Task: estimate the HISS result for orthorhombic GePtO4 [Cmmm].
Answer: atomic volume 9.8 A^3/atom

Task: estimate the SCAN+rVV10 result for the (100) surface of InAlS2 [I4/mcm] (3.9 Å film).
Answer: E_vac − E_CBM 5.27 eV

Q: What does PET-OMat-S (machine-learned potential) give for a neutral Fe vacancy in tetragonal FeCo3 [P4/nmm] (32-atom supercell, Fe-rich conditions)?
A: The formation energy E_f is 1.61 eV.

Task: estimate the DFT-HSE06 result for a Li-for-Cu substitution in orthorhombic CaLaCuTe3 [Cmcm] (site fraction 1/6).
Answer: calculated largest gap near EF 1.351 eV and calculated HOMO-LUMO gap 1.351 eV